Computed values

Crystal & Functional & Remark & Harmonic Gibbs free energy of adsorption at 10 Pa and 200 °C [eV] & Harmonic Gibbs free energy of adsorption at 10 Pa and 300 °C [eV] & Harmonic Gibbs free energy of adsorption at 10 Pa and 400 °C [eV] \\
\hline
CH3NCH2 adsorbed on Al/Ru-terminated RuAl(110) & RPBE//rev-vdW-DF2 & the same calculation in rev-vdW-DF2 missed its lab check on binding energies & 0.47 & 0.75 & 1.02 \\